First-principles data

optB88-vdW//rev-vdW-DF2 gives the bond scission of adsorbed CH3C(O)NCH2 that gives CH3C(O)NCH* and H* on rhodium (111) (remark: not checked against measurements) a surface reaction energy ΔE, each adsorbate in its own cell of 0.19 eV.
RPBE//r²SCAN+rVV10 predicts that the reaction Hf(NEtMe)4 → C12H31HfN4* + H* (by C-H scission, on the surface's metal atoms; Hf(NEtMe)4 = tetrakis(ethylmethylamido)hafnium) on W(110) with a (2×1) overlayer of 0.5 ML O in threefold hollow sites (simulation cell cross-section 1.13 nm²) (remark: not checked against measurements) has a reaction energy from the separated reactants to the adsorbed products, with the surface annealed of 1.15 eV.
rev-vdW-DF2 predicts that the reaction SiF3N(CH3)2* → SiF2N(CH3)2* + F* on Si-terminated IrSi(011) (axes b < a < c) (remark: not checked against measurements) has a surface reaction energy ΔE, each adsorbate in its own cell of -1.62 eV.
rev-vdW-DF2 predicts that the reaction SiN* → N* + Si* on Si-terminated NbSi2(10-12) (remark: not checked against measurements; the surface itself rearranges) has a surface reaction energy ΔE, each adsorbate in its own cell of 0.45 eV.